1. LaTaNbRu3 (I4/mmm, no. 139): PET-OMat-S (machine-learned potential) (remark: doubtful: the cell and its end members may not have kept one structure) energy of mixing ΔE_mix (reference states: LaNb2Ru3 and LaTa2Ru3, both in space group P4/mmm) 1.247 meV/atom